CCSD(T)//ωB97X-D3(BJ) run on formation of the Co(CO)⁺/SiH3⁻ ion pair in electron collisions with free Co(SiH3)(CO) molecules (remark: not checked against measurements) finished: thermodynamic threshold energy at 0 K = 8.23 eV
CCSD(T)//ωB97X-D3(BJ) run on gas-phase dissociative ionization e⁻ + ZnEt(SMe) → ZnEt + SMe⁺ + 2 e⁻ (remark: not checked against measurements) finished: thermodynamic threshold energy at 0 K = 12.64 eV